DFT results

Ga3As2Sb (space group P3m1), Sn substituting for Sb, 1 in 4 | RPBE | calculated energy separation between the highest filled and lowest empty states: 0.000 eV